Task: estimate the DD-RSH-CAM result for the point defect La_Al in aluminum antimonide (AlSb).
Answer: distance from the La atom to its nearest neighbour, Sb (charge 0) 2.98 Å and displacement of the La atom from the lattice site (charge 0) 1.48 Å